First-principles data

Compound, Space group, System, expt., Functional, Remark, Result
BiO2, C2/c, +3% biaxial strain in the (001) plane, -, DFT-LDA, doubtful, hole effective mass mh* harmonically averaged over directions 1.932 m₀
In3 N7 Sc4, "I4/mmm, #139", 6 GPa, -, DFT-LDA, -, hole effective mass mh* harmonically averaged over directions 0.485 m₀
ZnTe, P6422, -3.6% biaxial strain in the (11-20) plane, "unstrained ZnTe (zincblende, F-43m): hole mass 0.65 m_e", r2SCAN meta-GGA, -, hole effective mass mh* harmonically averaged over directions 0.184 m₀; strain-induced change in total energy 24.32 meV atom⁻¹; average in-plane stress (tensile positive) -4.208 GPa
ordered Cd0.4Zn0.6Se0.6Te0.4, "Cm, #8", with the lattice vectors of Mg2Zn3Se3Te2, -, GGA-PBEsol, -, hole effective mass mh* harmonically averaged over directions 0.181 m₀
Pb3Nb2O8, R-3m, -, -, mBJ, -, hole effective mass mh* harmonically averaged over directions 1.141 m₀
Cr2 Mg1 O8 Sr1, "I-4m2, #119", -, -, r2SCAN meta-GGA, doubtful, hole effective mass mh* harmonically averaged over directions 4.809 m₀
C16H16N2S4, "P-1, #2", -, -, r2SCAN meta-GGA, doubtful, hole effective mass mh* harmonically averaged over directions 6.391 m₀
Ba6 K3 O3 P2 Sb1, "C2/m, #12", -, -, HLE16, -, hole effective mass mh* harmonically averaged over directions 0.528 m₀
InGa6N7, R3m, -, -, r2SCAN meta-GGA, -, hole effective mass mh* harmonically averaged over directions 0.583 m₀
AlHfTaO6, P42nm, on the lattice of AlGeTaO6, -, r2SCAN meta-GGA, -, hole effective mass mh* harmonically averaged over directions 1.829 m₀
Ba1 K1 P1, "F-43m, #216", under biaxial strain of -1.2% in the (110) plane, -, rSCAN, doubtful, hole effective mass mh* harmonically averaged over directions 1.283 m₀
Ag3 La3 Sb4, "I-43d, #220", -, -, GGA-PBEsol, -, hole effective mass mh* harmonically averaged over directions 0.502 m₀